First-principles data

crystal	measured	functional	lattice constant a [Å]	lattice constant b [Å]	lattice constant c [Å]
CrB-type yttrium monosilicide	a = 4.25 Å (on the paper's own axes)	revTPSS	4.251	10.507	3.821